Calculated properties

DFT-r2SCAN run on silicon at a Σ5 (001) twist grain boundary in face-centered cubic iridium, substitutional at Ir site, 2.71 solute atoms/nm² finished: min. Si-Ir interatomic distance, d_min = 2.34 Å, Bader-analysis charge state of the silicon solute (negative = electrons gained) = 1.30 e, extra boundary-normal displacement of the grains compared with the clean boundary (positive = expansion) = -0.07 Å